{"compound": "amorphous InGaZnO4 cooled from the melt at 3 K/ps", "system": "O atom (bonded to 1 In, 1 Ga and 1 Zn at 1.85 to 2.07 Å), defect-free, quenched sample 3", "method": "r2SCAN", "remark": "such values missed their lab check; a learned potential made the glass", "C_Q(¹⁷O) [MHz]": 5.21, "electric field gradient asymmetry parameter": 0.37}